Simulation summary

| compound | system | theory | remark | result |
|---|---|---|---|---|
| Bi interstitial in a-MoN | relaxation started from the biggest holes in the network, averaged over sites | r2SCAN | a learned potential made the glass | atoms-in-molecules (AIM) charge on Bi in its relaxed site 0.27 e; QTAIM atomic volume of Bi at the equilibrium position 23.1 Å³; Bi magnetic moment at the energy minimum 0 μ_B; minimum interatomic distance to Bi at its resting site 2.44 Å |
| an extra Bi atom in amorphous Ti35Al15N50 | relaxed from the largest voids, mean over sites | r2SCAN | a learned potential made the glass | atoms-in-molecules (AIM) charge on Bi in its relaxed site -0.83 e; QTAIM atomic volume of Bi at the equilibrium position 32.5 Å³; Bi magnetic moment at the energy minimum 0 μ_B; minimum interatomic distance to Bi at its resting site 2.59 Å |
| interstitial Bi in a-SiN:H with 20 at.% H | q = 0, ensemble mean over amorphous models, lowest-energy site in each | r2SCAN | the glass is a bond-switching model | Bader charge on the Bi atom 0.21 e; net spin magnetization 1.5 μ_B |